HISS+SOC gives a sheet of Bi2Sb2Se3Te3 (space group P2/m) (1 layer) an electron affinity of 5.1 eV. rev-vdW-DF2 gives the (100) surface of SrAs (space group Immm) (9.1 Å film) a theoretical bandgap energy of 0.0 eV.